| Formula | Space group | System | Functional | Result |
|---|---|---|---|---|
| Ti5W | #189 | - | r2SCAN | PDOS(E_F) of titanium 3d orbitals per eV per atom of Ti 1.30; PDOS(E_F) of tungsten 5d orbitals per eV per atom of W 0.92 |
| Ag2CeK2Se4 | #12 | - | r²SCAN+rVV10 | hole effective mass along the b axis 0.44 m₀; effective hole mass along a direction 16° from the a axis 7.0 m₀; hole eff. mass (16° from ab-plane normal) 14 m₀ |
| C14H21N3OS | P-1 | - | r²SCAN+rVV10 shifted to the HSE06 gap | long-wavelength refractive index 1.71; high-frequency dielectric constant ε_∞ 2.92; optical constant n at 589 nm 1.74; Δn (long-wavelength limit) 0.133; birefringence (λ = 589 nm) 0.149; ν_d 29 |
| AcClH2O2 | #62 | - | r2SCAN | NN O–H separation 0.97 angstrom; NN Ac–O separation 2.54 angstrom; NN H–Cl separation 2.62 angstrom |
| CMg3Y3 | #227 | - | r2SCAN | second-order elastic constant C11 115 GPa; second-order elastic constant C12 34.5 GPa; second-order elastic constant C44 31.4 GPa |
| C20H15AuN2Sn | #15 | - | r²SCAN+rVV10 | energy above hull (E_hull) 254 meV per atom; E_coh per atom 5.19 eV/atom; density 2.22 g/cc; heat of formation with spin-orbit effects included 0.099 eV/atom |
| Ca3Ir | #63 | Ir-193 Moessbauer spectrometry | r²SCAN+rVV10 | iridium isomer shift referenced to metallic iridium 2.21 mm/s |
| HfMn4V | #160 | - | r2SCAN | electronic DOS at the Fermi energy 0.75 per eV per atom |